Simulation summary

[r²SCAN] zirconium nitride (Zr4N) (Cmmm): ΔH_f = -0.8 eV per atom